Computed values

Calculations on BaLaVO4 (space group No. 63) with r²SCAN yield a formation energy of -3.14 eV/atom.

With HSE06, we obtain for the (010) surface of Ti5Ge (space group Cmmm) (12.7 Å film) (remark: doubtful: it includes the strain energy of another functional's geometry) a surface energy per unit area of 2.24 J m⁻².

Calculations on the (010) surface of LaCrSe3 (space group Pnma) (3.9 Å film) with PBEsol yield a surface energy per unit area of 0.59 J m⁻².

With PBEsol, we obtain for MnRhCoGa (space group No. 216) an atomic volume of 12.3 Å³/atom.